Computed values

MgIn2Se4 (space group I-42m, no. 121), (110) plane strained biaxially by +1.6%, remaining dimensions unchanged by DFT-PBEsol => frequency of the lowest Γ-point optical mode (negative values denote imaginary frequencies) 62.25 cm⁻¹
La2BiO2 (space group I4/mmm), +1.6% biaxial strain in the (001) plane by DFT-HSE06 => frequency of the lowest Γ-point optical mode (negative values denote imaginary frequencies) 53.49 cm⁻¹
NaAgSe (space group F-43m) by PBEsol on HSE06 bands + spin-orbit coupling => μn (directional avg., T = 300 K) 323.6 cm² V⁻¹ s⁻¹
TiPdGe (space group P-62m, no. 189) by PET-OMat-S (machine-learned potential) (remark: without LO-TO splitting) => ω_max(Γ) 245 cm⁻¹